{"formula": "Si(100)-(2×1), with one NH2 and one H on each dimer, and every NH2 on the same side of the row", "case": "recoil ejection of SiH from the surface, recoil: 9.659 eV to whole SiH, direction: outward normal, Si-Si bonds to surface: 3, depth of group's Si below highest atom: 2.28 Å, cell: 1.18 nm², temperature: 0 K, one trajectory", "xc": "r²SCAN molecular dynamics", "normal component of the SiH kinetic energy after 6.85 fs [eV]": 8.56, "normal component of the SiH kinetic energy after 14.22 fs [eV]": 6.24, "normal component of the SiH kinetic energy after 22.77 fs [eV]": 3.84, "normal component of the SiH kinetic energy after 33.27 fs [eV]": 2.61, "normal component of the SiH kinetic energy after 46.27 fs [eV]": 1.92, "normal component of the SiH kinetic energy after 62.04 fs [eV]": 1.27}